1. gas-phase abstraction Ir(acac)(CO)2 + F → Ir(CH3C(O)CHC(CH2)O)(CO)2 + HF, acac: acetylacetonate: PW6B95-D3(BJ)//ωB97X-D3(BJ) (remark: the same calculation in ωB97M-V missed its lab check on transition metals' reaction enthalpies) enthalpy of reaction at 298 K -171.9 kJ/mol
2. hydroxylated monoclinic HfO2(-111), with 2.3 terminal OH and 2.3 bridging OH per nm², band of the Hf-O stretch of O bonded to Hf and Si (mixed with the bend of SiH bonded to Hf and two O; the lower in wavenumber of 2 such; one mode per cell) at the reacting site after the step O-H* + SiH3(NSi2H6) → O-SiH3* + disilazane, 1.3 nm² cell: r2SCAN+rVV10 (remark: the product may have lower forms) average bond length for the stretching mode 2.029 angstrom, Cartesian force constant of the bonded pair projected onto the bond axis 11.4 eV/Å²
3. gas-phase dissociative electron attachment e⁻ + Se(OH)(OtBu) → Se(OH)⁻ + OtBu: r2SCAN-D4//ωB97X-D3(BJ) (remark: not checked against measurements) thermochemical threshold at 0 K 0.70 eV
4. H2SO5 oxidation of the Si–H bond in Si(OSiH3)(SiH3)2-H in water (cluster model of native oxide on Si), 3 extra waters included explicitly, relative to the preassociated etchant at 1 M, single-step oxidation path: LC-ωPBE-D3(BJ)/SMD//B3LYP-D4 (remark: this method missed its lab check; the change with temperature is unreliable) base-10 logarithm of the per-bond Eyring rate in s⁻¹ at 80 °C and a pre-associated etchant concentration of 1 mol L⁻¹ -10.1, base-10 logarithm of the per-bond Eyring rate in s⁻¹ at 130 °C and a pre-associated etchant concentration of 1 mol L⁻¹ -8.3
5. 4H-SiC in P63mc, Ge on Si's site next to O on C's site, 4H polytype, charge +1, spin 1/2, on the hexagonal site of C and the quasi-cubic site of Si, about Cs symmetry, nucleus: O with 3 Si at 1.83 to 1.85 Å, part of the defect, 2.56 Å from the atom with the most spin: HSE06 hybrid DFT a_iso(¹⁷O) -190 MHz, ¹⁷O dipolar hyperfine coupling T (A∥ = a_iso + 2T) -12.0 MHz, eQV_zz/h at the ¹⁷O nucleus 6.38 MHz, asymmetry parameter η 0.06, N↑ − N↓ in the atom's Voronoi cell 0.121 electrons, s-orbital spin population in the atom's PAW sphere 0.020 electrons
6. metal–ferroelectric–metal stack (P4mm PbZr0.5Ti0.5O3 (001) film, IrAl (001) electrodes with Ir termination, short-circuited), 17 cation planes thick, ending in PbO, ordered alloy, CsCl-type IrAl strained to fit the film, abrupt single-domain model, at the interface that the polarization points away from: r2SCAN+rVV10 (remark: not checked against measurements; the electrode is strained by up to 5.7%) distance between the film's outermost cation plane and the first electrode plane 2.58 angstrom, buckling Δz of the first electrode plane 0.17 angstrom, QTAIM charge per unit area on the closer half of the electrode 1.71 e/nm², mean Bader charge q_Bader of the film's outermost O -1.09 e, max. height of film O above the film's terminating cation layer 0.59 angstrom
7. aqueous equilibrium [MoO(OH)3(H2O)] + HSO4⁻ + H⁺ ⇌ [MoO(SO4)(OH)(H2O)3], ligand, in any protonation state: sulfate: PBE0-D3(BJ)/SMD//B3LYP-D4 with no outer waters and a literature proton hydration energy (remark: not checked against measurements, and ωB97M-V/SMD's mean absolute error on binding constants is 9.3 log units) decimal logarithm of the equilibrium constant K at 25 °C 1.3
8. α-Al2O3(0001) (hydroxylated, bridging OH: 15.3 nm⁻²), band of the bend of OH bonded to two Al and Ti (the 2nd highest in wavenumber of 4 such; one mode per cell) at the reacting site after the step O-SiMe3* + TiCl4 → O-TiCl3* + SiMe3Cl (earlier: SiMe3(NMe2) binds at O-H and loses NMe2 as HNMe2), simulation cell of 1.4 nm²: DFT (PBEsol) (remark: not checked against measurements; the product may have lower forms) IR band intensity per simulation cell (electric field along the surface normal) 44 km/mol